Relaxed structures from a DFT study of these cases:
- bis(diethylamino)silane adsorbed on a full inhibitor layer of aniline (bound by aniline → C6H6N* + ½ H2; 5.4 per nm²) on bare Cu(111)
- the reaction SiH2(NEt2)2 → C8H21N2Si* + H* (by C-H scission; SiH2(NEt2)2 = bis(diethylamino)silane) at a full inhibitor layer of aniline (bound by aniline → C6H6N* + ½ H2; 5.4 per nm²) on bare Cu(111)
- the reaction [C6H6N]* + SiH2(NEt2)2 → NEt2* + [C6H6N]SiH2(NEt2) (SiH2(NEt2)2 = bis(diethylamino)silane) at a full inhibitor layer of aniline (bound by aniline → C6H6N* + ½ H2; 5.4 per nm²) on bare Cu(111)
- bis(diethylamino)silane adsorbed on a full inhibitor layer of aniline (bound by aniline → C6H6N* + ½ H2; 5.4 per nm²), less one molecule per cell, on bare Cu(111)
- the reaction SiH2(NEt2)2 → C8H21N2Si* + H* (by C-H scission; SiH2(NEt2)2 = bis(diethylamino)silane) at a full inhibitor layer of aniline (bound by aniline → C6H6N* + ½ H2; 5.4 per nm²), less one molecule per cell, on bare Cu(111)
- the reaction [C6H5N]H* + SiH2(NEt2)2 → [C6H5N]SiH2(NEt2)* + HNEt2 (SiH2(NEt2)2 = bis(diethylamino)silane) at a full inhibitor layer of aniline (bound by aniline → C6H6N* + ½ H2; 5.4 per nm²), less one molecule per cell, on bare Cu(111)

They can include metastable forms and reference structures, such as a clean host or a free molecule. Learned potentials proposed many of the starting structures, and made any amorphous part.

A slab (C56Cu108H70N10Si), relaxed in r2SCAN+rVV10 with the first 54 atoms held:
245
Lattice="13.0813 0 0 -6.5407 11.3288 0 0 0 32.5" pbc="T T F"
Cu 2.907 0 6
Cu 7.267 0 6
Cu 11.628 0 6
Cu 0.727 1.259 6
Cu 5.087 1.259 6
Cu 9.448 1.259 6
Cu -1.454 2.518 6
Cu 2.907 2.518 6
Cu 7.267 2.518 6
Cu 0.727 3.776 6
Cu 5.087 3.776 6
Cu 9.448 3.776 6
Cu -1.454 5.035 6
Cu 2.907 5.035 6
Cu 7.267 5.035 6
Cu -3.634 6.294 6
Cu 0.727 6.294 6
Cu 5.087 6.294 6
Cu -1.454 7.553 6
Cu 2.907 7.553 6
Cu 7.267 7.553 6
Cu -3.634 8.811 6
Cu 0.727 8.811 6
Cu 5.087 8.811 6
Cu -5.814 10.07 6
Cu -1.453 10.07 6
Cu 2.907 10.07 6
Cu 1.454 0 8.056
Cu 5.814 0 8.056
Cu 10.174 0 8.056
Cu -0.727 1.259 8.056
Cu 3.634 1.259 8.056
Cu 7.994 1.259 8.056
Cu 1.454 2.518 8.056
Cu 5.814 2.518 8.056
Cu 10.174 2.518 8.056
Cu -0.727 3.776 8.056
Cu 3.634 3.776 8.056
Cu 7.994 3.776 8.056
Cu -2.907 5.035 8.056
Cu 1.454 5.035 8.056
Cu 5.814 5.035 8.056
Cu -0.727 6.294 8.056
Cu 3.634 6.294 8.056
Cu 7.994 6.294 8.056
Cu -2.907 7.553 8.056
Cu 1.454 7.553 8.056
Cu 5.814 7.553 8.056
Cu -5.087 8.811 8.056
Cu -0.727 8.811 8.056
Cu 3.634 8.811 8.056
Cu -2.907 10.07 8.056
Cu 1.454 10.07 8.056
Cu 5.814 10.07 8.056
Cu 8.682 0.004 10.065
Cu 6.529 1.212 10.091
Cu 2.172 1.284 10.141
Cu 10.898 1.258 10.1
Cu 4.347 2.503 10.088
Cu 8.715 2.523 10.086
Cu 10.893 3.747 10.09
Cu 2.184 3.779 10.11
Cu 6.49 3.75 10.096
Cu 0.016 5.045 10.077
Cu 4.328 5.006 10.135
Cu 8.744 4.997 10.132
Cu -2.226 6.277 10.095
Cu 2.193 6.319 10.121
Cu 6.561 6.274 10.089
Cu 0.026 7.548 10.131
Cu 4.369 7.541 10.08
Cu -2.193 8.792 10.068
Cu 2.172 8.801 10.08
Cu -0.039 10.046 10.131
Cu 4.387 10.04 10.066
Cu -4.353 10.057 10.113
Cu -6.518 11.321 10.097
Cu -2.229 11.308 10.125
Cu -0.023 2.476 10.159
Cu 8.72 7.544 10.154
Cu 6.539 8.745 10.167
Cu -1.431 5.037 12.024
Cu -1.442 7.501 12.035
Cu 2.919 10.16 11.979
Cu 11.632 0.009 12.064
Cu 5.085 1.216 12.066
Cu 9.417 1.226 12.084
Cu 7.255 2.448 12.067
Cu 0.717 3.76 12.072
Cu 7.255 4.926 12.058
Cu 5.122 6.249 12.056
Cu 3.026 7.664 12.131
Cu -1.557 10.031 12.145
Cu 7.261 10.014 12.075
Cu 2.824 0.078 12.2
Cu -1.454 2.538 12.241
Cu 2.961 2.609 12.176
Cu 9.43 3.664 12.239
Cu 2.85 5.158 12.178
Cu 9.435 6.21 12.243
Cu 0.706 6.302 12.234
Cu -3.619 8.787 12.169
Cu 0.789 8.803 12.184
Cu 5.152 8.818 12.235
Cu 0.68 11.312 12.233
Cu 0.691 1.242 12.282
Cu 5.116 3.739 12.25
Cu 7.276 7.432 12.299
N 3.961 3.317 13.837
N 1.896 5.981 13.811
N 3.893 8.6 13.776
N -2.628 9.376 13.826
N 0.545 10.069 13.762
N 1.82 0.75 13.883
N 10.761 3.327 13.86
N 8.374 6.734 13.897
H 7.303 4.212 13.969
H -1.54 6.87 13.956
H 2.336 6.871 14.039
H 3.407 9.477 13.976
H -0.37 9.66 13.959
H 3.506 4.192 14.094
H -2.347 4.329 14.061
H 7.13 9.659 14.089
H 5.175 0.9 14.238
H 2.278 1.609 14.182
H -4.304 7.6 14.249
H -3.063 10.234 14.163
H 11.615 0.807 14.328
H 0.744 3.563 14.26
H 5.121 6.245 14.344
H 8.341 0.979 14.558
C 7.607 4.628 14.936
C -1.694 7.37 14.919
C 1.555 5.411 15.044
C 8.148 5.916 15.016
C 4.29 8.118 15.034
C -2.256 8.651 14.971
C -5.63 10.108 15.037
C 1.077 10.341 15.042
C 1.52 0.037 15.053
C 4.936 1.463 15.145
C 4.325 2.717 15.054
C 10.902 2.691 15.104
C 11.384 1.382 15.227
C 0.976 4.145 15.157
C 4.895 6.872 15.21
C 8.211 0.238 15.345
H 0.413 8.468 15.847
H 7.005 2.845 15.947
H -0.919 5.692 15.992
H 3.596 9.881 16.046
C 7.423 3.837 16.06
C -1.346 6.683 16.07
H 6.774 8.418 16.146
C 0.863 9.424 16.079
H 3.571 4.364 16.209
H 10.246 4.411 16.21
C 1.826 6.121 16.224
H 2.276 7.103 16.161
C 4.04 8.901 16.171
C -2.459 9.208 16.242
C 7.232 9.394 16.203
C 1.874 0.564 16.306
C 4.049 3.396 16.252
C 10.635 3.403 16.284
C 8.486 6.378 16.299
H -2.908 10.188 16.316
C 5.26 0.921 16.381
H 2.355 1.532 16.357
C 0.688 3.612 16.403
H -4.171 7.367 16.406
H -0.807 11.281 16.43
C 11.628 0.831 16.473
H 0.249 2.628 16.465
C 5.201 6.418 16.483
H 5.484 11.157 16.54
H 5.665 5.451 16.598
C 8.518 0.558 16.659
H 8.922 1.534 16.878
C 7.753 4.318 17.323
C -1.537 7.259 17.32
C 8.282 5.598 17.428
C 4.34 8.437 17.44
C -2.1 8.527 17.395
C 1.182 9.745 17.387
C -5.492 9.928 17.438
C 10.879 2.846 17.53
C 4.385 2.856 17.481
C 1.529 5.585 17.465
C -4.908 11.188 17.476
C 4.992 1.609 17.559
C 11.39 1.558 17.635
C 0.955 4.325 17.567
C 4.916 7.184 17.608
C 1.733 10.986 17.689
H 7.601 3.696 18.198
H -1.251 6.714 18.209
H 0.993 9.017 18.17
H 4.125 9.07 18.294
H 7.411 9.363 18.346
H 1.93 0.3 18.42
H 4.167 3.427 18.379
H 10.671 3.43 18.422
H 8.553 6.008 18.396
H 1.755 6.167 18.352
H -2.27 9.001 18.356
H 5.265 1.176 18.515
H 0.709 3.901 18.534
H 11.595 1.119 18.604
H 5.157 6.808 18.596
H 1.971 11.256 18.712
H 0.837 1.801 19.755
H -2.538 5.402 19.775
H 2.241 2.825 19.931
H -0.823 5.076 19.921
H 8.596 4.522 20.342
H 2.741 4.903 20.426
H -1.276 7.473 20.353
C 1.477 2.283 20.5
C -1.71 5.353 20.498
H 1.278 5.875 20.595
H 2.756 0.553 20.745
H 11.77 1.769 20.681
H 8.856 2.859 20.871
C 2.038 5.321 21.15
C -1.503 6.73 21.122
N 0.658 3.238 21.242
C 8.687 3.881 21.221
C 2.142 1.214 21.362
N -1.943 4.31 21.488
Si -0.981 2.892 21.608
H -2.393 7.072 21.653
H 7.733 3.909 21.752
H 2.587 6.028 21.776
H -0.674 6.707 21.832
H 1.392 0.607 21.873
C 1.392 4.24 22.011
H 2.794 1.653 22.119
C 9.828 4.335 22.129
H 9.621 5.345 22.504
H 2.161 3.761 22.632
H 0.691 4.712 22.705
H -1.258 2.407 22.994
H 9.87 3.686 23.009

A slab (C56Cu108H70N10Si), relaxed in r2SCAN+rVV10 with the first 54 atoms held:
245
Lattice="13.0813 0 0 -6.5407 11.3288 0 0 0 32.5" pbc="T T F"
Cu 2.907 0 6
Cu 7.267 0 6
Cu 11.628 0 6
Cu 0.727 1.259 6
Cu 5.087 1.259 6
Cu 9.448 1.259 6
Cu -1.454 2.518 6
Cu 2.907 2.518 6
Cu 7.267 2.518 6
Cu 0.727 3.776 6
Cu 5.087 3.776 6
Cu 9.448 3.776 6
Cu -1.454 5.035 6
Cu 2.907 5.035 6
Cu 7.267 5.035 6
Cu -3.634 6.294 6
Cu 0.727 6.294 6
Cu 5.087 6.294 6
Cu -1.454 7.553 6
Cu 2.907 7.553 6
Cu 7.267 7.553 6
Cu -3.634 8.811 6
Cu 0.727 8.811 6
Cu 5.087 8.811 6
Cu -5.814 10.07 6
Cu -1.453 10.07 6
Cu 2.907 10.07 6
Cu 1.454 0 8.056
Cu 5.814 0 8.056
Cu 10.174 0 8.056
Cu -0.727 1.259 8.056
Cu 3.634 1.259 8.056
Cu 7.994 1.259 8.056
Cu 1.454 2.518 8.056
Cu 5.814 2.518 8.056
Cu 10.174 2.518 8.056
Cu -0.727 3.776 8.056
Cu 3.634 3.776 8.056
Cu 7.994 3.776 8.056
Cu -2.907 5.035 8.056
Cu 1.454 5.035 8.056
Cu 5.814 5.035 8.056
Cu -0.727 6.294 8.056
Cu 3.634 6.294 8.056
Cu 7.994 6.294 8.056
Cu -2.907 7.553 8.056
Cu 1.454 7.553 8.056
Cu 5.814 7.553 8.056
Cu -5.087 8.811 8.056
Cu -0.727 8.811 8.056
Cu 3.634 8.811 8.056
Cu -2.907 10.07 8.056
Cu 1.454 10.07 8.056
Cu 5.814 10.07 8.056
Cu 8.68 0 10.059
Cu 6.528 1.208 10.083
Cu 2.171 1.28 10.135
Cu 10.896 1.252 10.094
Cu -0.025 2.47 10.148
Cu 4.345 2.5 10.081
Cu 8.714 2.52 10.081
Cu 6.487 3.747 10.09
Cu 10.892 3.744 10.084
Cu 2.182 3.777 10.105
Cu 0.015 5.042 10.072
Cu 4.324 5.003 10.13
Cu 8.742 4.993 10.127
Cu -2.229 6.274 10.09
Cu 2.19 6.316 10.118
Cu 6.56 6.27 10.085
Cu 0.023 7.543 10.128
Cu 4.366 7.538 10.075
Cu 8.718 7.54 10.149
Cu -2.195 8.787 10.065
Cu 2.169 8.798 10.078
Cu -0.041 10.041 10.126
Cu 4.385 10.036 10.062
Cu -4.353 10.052 10.11
Cu -6.521 11.317 10.093
Cu -2.232 11.303 10.118
Cu 6.537 8.741 10.16
Cu 5.082 1.214 12.05
Cu -1.431 5.04 12.016
Cu 5.12 6.248 12.044
Cu -1.446 7.497 12.033
Cu 2.916 10.158 11.976
Cu 11.629 0.005 12.06
Cu 9.413 1.222 12.076
Cu 7.252 2.445 12.059
Cu 0.713 3.758 12.056
Cu 7.252 4.923 12.052
Cu 3.022 7.662 12.126
Cu -1.561 10.029 12.139
Cu 7.258 10.01 12.064
Cu 2.819 0.078 12.195
Cu -1.455 2.528 12.222
Cu 2.959 2.61 12.167
Cu 5.111 3.739 12.238
Cu 9.428 3.662 12.228
Cu 2.842 5.163 12.181
Cu 9.432 6.211 12.239
Cu 0.702 6.302 12.236
Cu -3.62 8.785 12.167
Cu 0.783 8.8 12.18
Cu 5.15 8.816 12.226
Cu 0.674 11.309 12.224
Cu 0.688 1.24 12.271
Cu 7.275 7.431 12.292
N 3.959 3.322 13.827
N 10.76 3.328 13.828
N 1.883 5.996 13.824
N 3.887 8.605 13.765
N -2.627 9.367 13.829
N 0.535 10.069 13.756
N 1.812 0.76 13.876
H 7.302 4.229 13.946
N 8.375 6.746 13.893
H -2.319 4.333 14.015
H -1.515 6.869 14.005
H 3.4 9.481 13.966
H -0.378 9.659 13.957
H 3.504 4.196 14.089
H 2.326 6.885 14.052
H 7.114 9.674 14.094
H 5.177 0.905 14.216
H 2.27 1.62 14.171
H 0.704 3.594 14.248
H -4.298 7.609 14.248
H -3.064 10.227 14.157
H 5.106 6.246 14.338
H 11.598 0.807 14.379
H 8.318 0.985 14.552
C 7.598 4.639 14.918
C 1.508 0.055 15.048
C 4.328 2.719 15.04
C 8.14 5.926 15.009
C -1.689 7.376 14.959
C 4.289 8.128 15.024
C -2.258 8.655 14.986
C -5.647 10.127 15.039
C 1.074 10.34 15.033
C 4.938 1.463 15.125
C 10.887 2.718 15.086
C 1.548 5.417 15.054
C 0.957 4.155 15.152
C 4.889 6.88 15.201
C 8.2 0.24 15.337
C 11.361 1.411 15.255
H 0.426 8.458 15.831
H 6.99 2.851 15.915
C 7.407 3.842 16.034
H 3.606 9.898 16.028
H 10.228 4.477 16.121
H -0.912 5.724 16.07
C -1.348 6.711 16.128
C 0.873 9.415 16.065
C 4.054 3.393 16.241
C 10.613 3.472 16.236
H 3.577 4.362 16.202
C 1.836 6.104 16.245
H 2.293 7.084 16.196
H 6.766 8.441 16.159
C 4.047 8.918 16.157
C -2.476 9.231 16.247
C 7.22 9.42 16.21
C 1.865 0.587 16.299
H 2.35 1.553 16.341
C 8.474 6.381 16.296
H -2.929 10.211 16.301
C 5.261 0.916 16.359
H 0.233 2.621 16.439
C 0.682 3.6 16.39
H -4.181 7.368 16.41
H -0.807 11.275 16.404
C 11.587 0.902 16.525
C 5.202 6.432 16.475
H 5.66 5.463 16.593
H 5.437 11.228 16.631
C 8.514 0.556 16.651
H 8.91 1.536 16.873
C 7.732 4.315 17.301
C 8.265 5.593 17.419
C -1.557 7.305 17.368
C 4.354 8.461 17.427
C -2.124 8.572 17.414
C 1.203 9.73 17.372
C -5.502 9.959 17.441
C 4.99 1.598 17.539
C 4.385 2.847 17.469
C 10.845 2.961 17.5
C 1.554 5.545 17.481
C -4.918 11.22 17.473
C 0.975 4.285 17.565
C 4.928 7.206 17.597
C 11.343 1.673 17.658
C 1.75 10.973 17.675
H 7.571 3.687 18.169
H 1.031 8.997 18.152
H -1.28 6.778 18.273
H 4.147 9.098 18.279
H 1.919 0.341 18.414
H 4.162 3.41 18.369
H 10.636 3.587 18.362
H 8.535 5.992 18.391
H 1.796 6.106 18.378
H -2.305 9.063 18.365
H 7.405 9.395 18.35
H 5.25 1.153 18.493
H 0.745 3.834 18.524
H 11.526 1.269 18.645
H 5.177 6.837 18.585
H 2.005 11.225 18.697
H 9.566 2.02 19.748
H 7.832 1.8 19.784
H 6.083 10.987 19.886
H 0.263 1.243 20.019
H 3.937 10.32 20.207
H 6.515 0.007 20.264
H 8.405 4.134 20.345
C 8.706 1.993 20.422
C -0.156 0.42 20.61
H -1.377 3.521 20.695
H -4.776 10.807 20.916
H 0.798 9.94 20.958
H 0.299 3.175 21.127
C 8.549 3.352 21.095
C 0.264 10.861 21.204
N 11.727 0.873 21.305
N 8.896 0.896 21.366
Si 3.764 11.243 21.367
C -0.712 3.271 21.525
C -5.611 11.176 21.516
H 9.435 3.602 21.681
H -0.65 10.593 21.74
H 7.686 3.375 21.762
C 7.685 0.451 22.048
H 7.084 10.347 22.112
H 1.326 0.6 22.201
C 11.908 1.995 22.219
H -0.708 4.106 22.228
H 7.109 1.33 22.36
H 3.578 10.403 22.589
H 10.947 2.177 22.708
H -0.465 1.741 23.02
H 1.434 11.26 22.965

A slab (C56Cu108H70N10Si), relaxed in r2SCAN+rVV10 with the first 54 atoms held:
245
Lattice="13.0813 0 0 -6.5407 11.3288 0 0 0 32.5" pbc="T T F"
Cu 2.907 0 6
Cu 7.267 0 6
Cu 11.628 0 6
Cu 0.727 1.259 6
Cu 5.087 1.259 6
Cu 9.448 1.259 6
Cu -1.454 2.518 6
Cu 2.907 2.518 6
Cu 7.267 2.518 6
Cu 0.727 3.776 6
Cu 5.087 3.776 6
Cu 9.448 3.776 6
Cu -1.454 5.035 6
Cu 2.907 5.035 6
Cu 7.267 5.035 6
Cu -3.634 6.294 6
Cu 0.727 6.294 6
Cu 5.087 6.294 6
Cu -1.454 7.553 6
Cu 2.907 7.553 6
Cu 7.267 7.553 6
Cu -3.634 8.811 6
Cu 0.727 8.811 6
Cu 5.087 8.811 6
Cu -5.814 10.07 6
Cu -1.453 10.07 6
Cu 2.907 10.07 6
Cu 1.454 0 8.056
Cu 5.814 0 8.056
Cu 10.174 0 8.056
Cu -0.727 1.259 8.056
Cu 3.634 1.259 8.056
Cu 7.994 1.259 8.056
Cu 1.454 2.518 8.056
Cu 5.814 2.518 8.056
Cu 10.174 2.518 8.056
Cu -0.727 3.776 8.056
Cu 3.634 3.776 8.056
Cu 7.994 3.776 8.056
Cu -2.907 5.035 8.056
Cu 1.454 5.035 8.056
Cu 5.814 5.035 8.056
Cu -0.727 6.294 8.056
Cu 3.634 6.294 8.056
Cu 7.994 6.294 8.056
Cu -2.907 7.553 8.056
Cu 1.454 7.553 8.056
Cu 5.814 7.553 8.056
Cu -5.087 8.811 8.056
Cu -0.727 8.811 8.056
Cu 3.634 8.811 8.056
Cu -2.907 10.07 8.056
Cu 1.454 10.07 8.056
Cu 5.814 10.07 8.056
Cu 10.888 1.213 10.049
Cu 6.54 1.23 10.063
Cu 2.19 1.282 10.134
Cu 0.012 2.48 10.088
Cu 4.35 2.501 10.087
Cu 8.731 2.524 10.098
Cu 2.176 3.797 10.097
Cu 6.491 3.754 10.099
Cu 10.898 3.753 10.098
Cu -0.041 5.044 10.133
Cu 4.319 5.011 10.124
Cu 8.741 5.003 10.124
Cu 2.173 6.339 10.11
Cu 6.563 6.282 10.085
Cu 0.01 7.548 10.135
Cu 4.359 7.544 10.054
Cu -2.181 8.79 10.1
Cu 2.144 8.831 10.105
Cu 6.55 8.754 10.125
Cu 4.33 10.03 10.088
Cu -4.334 10.058 10.105
Cu -6.519 11.31 10.081
Cu 2.17 11.278 10.087
Cu -2.218 6.245 10.151
Cu -4.345 7.551 10.161
Cu -0.039 10.039 10.156
Cu -2.209 11.289 10.151
Cu 9.458 1.198 12.019
Cu 11.643 2.404 12.035
Cu 5.111 6.264 12.032
Cu 7.294 10.017 12.047
Cu 5.1 11.282 12.026
Cu 7.241 0.024 12.087
Cu 5.112 1.23 12.064
Cu 7.281 2.477 12.072
Cu 0.693 3.717 12.058
Cu 7.255 4.948 12.055
Cu 2.813 5.194 12.148
Cu -1.471 7.455 12.065
Cu 3.012 7.727 12.069
Cu 5.201 8.807 12.127
Cu 2.86 0.094 12.187
Cu 0.712 1.232 12.237
Cu 2.969 2.652 12.155
Cu 5.124 3.763 12.24
Cu 0.648 6.25 12.201
Cu 9.389 6.259 12.229
Cu -3.57 8.833 12.192
Cu 0.724 8.83 12.205
Cu 9.456 3.663 12.264
Cu -1.49 4.898 12.288
Cu 7.276 7.461 12.282
Cu -1.453 10.034 12.311
N 3.874 8.821 13.547
H 3.373 9.704 13.579
H 1.891 11.269 13.612
N 1.837 0.803 13.849
N 3.896 3.491 13.809
N 1.848 6.04 13.791
N 8.321 6.815 13.924
N -2.642 9.46 13.905
H 11.473 1.597 13.994
N 10.482 4.147 13.963
H 3.469 4.388 14.035
H 2.248 6.963 13.952
H 2.286 1.671 14.134
H 7.163 4.337 14.059
H -1.515 6.995 14.136
N 0.808 8.901 14.121
H 7.176 9.705 14.094
H 4.945 1.04 14.204
H -3.104 10.32 14.193
H 10.064 5.007 14.315
H 4.986 6.489 14.269
H -4.324 7.673 14.254
H 0.695 3.668 14.402
H 0.428 8.073 14.569
C 1.467 11.153 14.625
C 4.174 8.408 14.842
C 1.454 0.157 15.025
C 11.272 2.044 14.972
C 4.187 2.888 15.033
C 7.408 4.798 15.021
C 0.974 9.88 15.012
C -5.692 10.224 15.034
C 4.712 1.597 15.115
H 8.412 1.855 15.134
C 10.73 3.339 15.056
C 1.492 5.568 15.054
C 7.988 6.074 15.065
C 4.738 7.152 15.102
C -1.757 7.487 15.085
C -2.344 8.76 15.079
C 0.918 4.31 15.257
C 8.104 0.881 15.501
H 3.512 10.231 15.765
C 3.908 9.236 15.945
H 12.061 0.334 15.981
C 11.584 1.299 16.098
H 6.67 3.11 16.089
H 2.187 7.343 16.056
C 3.917 3.562 16.236
C 7.135 4.083 16.177
H 3.509 4.562 16.2
H -1.013 5.845 16.221
C 1.746 6.364 16.188
H 6.604 8.618 16.187
C 7.055 9.598 16.221
C 1.701 0.762 16.269
C 4.917 0.998 16.34
H 2.178 1.732 16.293
C 8.268 6.592 16.343
C -1.475 6.821 16.266
C -2.672 9.309 16.332
C 10.414 3.799 16.357
C 4.98 6.732 16.397
H -4.359 7.569 16.42
C 0.687 9.706 16.402
H -3.175 10.264 16.369
H -1.25 11.317 16.36
C 0.649 3.864 16.539
H 9.935 4.762 16.464
H 5.412 5.757 16.562
H 0.235 2.878 16.666
H 0.334 8.739 16.742
C 7.776 0.708 16.868
C 4.157 8.809 17.239
C 0.8 10.746 17.281
C 11.379 1.82 17.398
C 7.416 4.614 17.432
C -5.784 10.211 17.447
C 1.357 0.137 17.457
Cu 9.668 0.779 17.489
H 7.514 1.579 17.466
C 4.651 1.67 17.529
C 4.154 2.966 17.464
C 10.742 3.084 17.489
C 1.466 5.91 17.465
C 7.984 5.882 17.499
C -1.774 7.396 17.498
C 4.682 7.548 17.483
C -2.383 8.646 17.516
C 0.919 4.647 17.656
H 3.967 9.489 18.062
H 11.901 1.382 18.245
H 7.182 4.052 18.33
H 1.683 6.557 18.309
H 0.489 10.609 18.313
H 1.574 0.641 18.394
H 3.932 3.524 18.367
H -1.547 6.864 18.415
H 7.033 9.703 18.368
H 4.819 1.179 18.483
H 10.551 3.53 18.46
H 8.22 6.333 18.458
H 4.887 7.211 18.492
H -2.66 9.115 18.455
H 0.702 4.274 18.651
H 3.347 11.262 19.02
H 2.129 9.179 19.091
H 8.23 1.598 19.777
C 1.863 9.078 20.145
Si 9.096 0.473 20.224
H -1.05 2.656 20.174
H 0.879 8.593 20.153
H 2.891 7.19 20.412
H 3.89 8.61 20.734
H -0.939 9.788 20.706
H 5.751 0.216 20.775
H 9.609 3.092 20.799
C 2.886 8.193 20.845
N 1.738 10.403 20.75
H -1.278 4.13 21.124
C -1.351 3.04 21.151
N 10.075 1.177 21.435
C -0.666 10.626 21.351
C 10.307 2.617 21.494
C 0.772 10.499 21.842
H -0.632 2.68 21.889
H 2.672 8.103 21.912
H 11.974 0.42 21.982
H 4.08 10.639 22.136
H -1.367 10.648 22.188
C 10.921 0.35 22.289
H 7.569 0.037 22.46
H 10.047 2.995 22.491
H 0.875 9.621 22.492
C 10.803 0.689 23.769
H 11.184 1.687 23.991
H 9.762 0.643 24.094
H 4.84 11.307 24.362
